Within HSE06, CdAc₂Cl₈ (C2/m, No. 12) is found to have a computed least direct gap of 5.16 eV, a computed band gap with spin-orbit coupling of 5.08 eV and a computed least direct gap with spin-orbit coupling of 5.14 eV.
Pt₄BaGe (C2/m, No. 12) was studied in r2SCAN, where its mean Bader basin volume (Ba) equals 23.0 Å³, its mean Bader basin volume (Pt) equals 20.8 Å³ and its mean Bader basin volume (Ge) equals 14.4 Å³.
Within r²SCAN + SOC, C₁₅H₁₄N₄O (P1̄, No. 2) is found to have a r2SCAN gap with the coupling of 3.61 eV.
Within r2SCAN, Al₃CuLi₄O₈ (R3̄m, No. 166) is found to have a net magnetic moment of 0.00 μB/atom.